DFT results

| formula | space group | functional | magnetic moment [μB/atom] |
|---|---|---|---|
| monoclinic Ti₂Pd₃ | C2/m | r²SCAN | 0.25 |